- Sb₃SeBr₄Cl₃ (#156): HSE calculated direct gap Eg^dir 2.78 eV, calculated Eg (with SOC) 2.31 eV, calculated SOC-corrected minimum direct gap 2.63 eV
- Cs₂BaI₂Cl₂ (#139): HSE calculated direct gap Eg^dir 4.99 eV, calculated Eg (with SOC) 4.67 eV, calculated SOC-corrected minimum direct gap 4.67 eV
- Ca₂CeZrP₄ (#10): HSE calculated direct gap Eg^dir 0.39 eV, calculated Eg (with SOC) 0.38 eV, calculated SOC-corrected minimum direct gap 0.38 eV
- CsVMoF₆ (#74): r²SCAN+U calculated direct gap Eg^dir 1.44 eV
- K₄RaH₆ (#63): HSE calculated direct gap Eg^dir 3.88 eV, calculated Eg (with SOC) 3.81 eV, calculated SOC-corrected minimum direct gap 3.81 eV
- Rb2Li2PdO4 (C2/m): HSE calculated direct gap Eg^dir 2.73 eV, calculated Eg (with SOC) 2.41 eV
- Cu₃(OH)₂F₄ (#14): HSE calculated direct gap Eg^dir 4.61 eV
- C₁₆H₁₂CdO₅ (#13): HSE calculated direct gap Eg^dir 2.67 eV, calculated Eg (with SOC) 2.52 eV
- SrRuF₆ (#166): HSE calculated direct gap Eg^dir 2.54 eV
- Mg2CrWO6 (P21/c): HSE calculated direct gap Eg^dir 1.34 eV
- Rb2MnS3 (Cmce): r²SCAN+rVV10 calculated direct gap Eg^dir 0.29 eV
- C4H16In2N2Sb2Se7 (C2/c): HSE calculated direct gap Eg^dir 3.07 eV, calculated Eg (with SOC) 2.95 eV, calculated SOC-corrected minimum direct gap 3.03 eV
- Mn₂Ti₂O₇ (#12): HSE calculated direct gap Eg^dir 2.09 eV
- NdTmS₃ (#11): r²SCAN (remark: 4f levels left out) calculated direct gap Eg^dir 0.94 eV
- SrBi₄Si₃O₁₃ (#173): HSE calculated direct gap Eg^dir 5.06 eV, calculated Eg (with SOC) 4.22 eV, calculated SOC-corrected minimum direct gap 4.31 eV
- perovskite SrTaO2N (I4/mcm): GW (G₀W₀@r²SCAN) calculated direct gap Eg^dir 2.16 eV, QP renormalization factor Z_VBM 0.76, renormalisation factor Z at the conduction-band minimum 0.79, calculated Eg (with SOC) 2.07 eV, calculated SOC-corrected minimum direct gap 2.07 eV; vs observed: band gap 2.1 eV